Formula; Space group; System; observed; Functional; Remark; Result
monoclinic YHOSe; P2_1/m; (010) face, thickness t = 13.8 Å; -; r2SCAN; -; electron affinity 2.2 eV
orthorhombic hafnium niobium titanium oxide (HfNb2TiO8); Cmm2; (010) face, thickness t = 10.1 Å; -; HSE06; doubtful: it includes the strain energy of another functional's geometry; surface energy γ 0.7 J m-2
Rh2Zn4GeSi; P-6m2; -; -; PBEsol; -; "C33 247.6 GPa; C44 50.91 GPa; polycrystalline Poisson's ratio ν (Hill average) 0.320; longitudinal acoustic velocity (polycrystalline average) 5.303 km/s; transverse elastic wave velocity in the polycrystal 2.727 km/s; θD from the mean sound velocity 371.9 K"
chalcopyrite magnesium silicon arsenide; I-42d; lutetium at the magnesium position, 1-in-16 replacement; -; r²SCAN+D3(BJ); doubtful: it includes the strain energy of another functional's geometry; energy of substitution 0.7 eV
hexagonal Sc-Zn compound ScZn2; P6_3/mmc; -; -; PET-OMAD-S (machine-learned potential); -; enthalpy of formation -0.4 eV/atom
rhombohedral Cd2Al7GeAs8S2; R3m; pair in the middle configuration; -; r2SCAN; doubtful: a label or description may not fit the structure that was computed; pair interaction energy (negative = attractive) 0.015 eV
orthorhombic cesium rubidium palladium hydride (CsRbPdH2); Cmcm; -; -; PBEsol; -; "transverse elastic wave velocity in the polycrystal 1.192 km/s; θD from the mean sound velocity 137.2 K"
tetragonal Ca-Sc-Pt compound CaSc2Pt3; P4/mmm; (110) face, thickness t = 9.2 Å; -; HISS; -; calculated bandgap 0.0 eV
TiC2O6; P21/c; -; -; r²SCANh; doubtful: it relaxed to a cell whose proportions differ from the given one's by over 8%; "calculated largest gap near EF 3.224 eV; calculated energy separation between the highest filled and lowest empty states 3.224 eV"
rhombohedral ordered In0.75Al0.25P; R-3m; (11-20) face, thickness t = 3.8 Å; -; r2SCAN; -; surface energy γ 0.5 J m-2
ceria (CeO2); Fm-3m; -; band gap = 3.2 eV (approximate value); HSE06; -; "calculated largest gap near EF 3.604 eV; calculated energy separation between the highest filled and lowest empty states 3.604 eV"
MgHgGa2Al2S6Se2; P1; -; -; PET-OMat-S (machine-learned potential); -; "transverse elastic wave velocity in the polycrystal 2.369 km/s; θD from the mean sound velocity 271.7 K"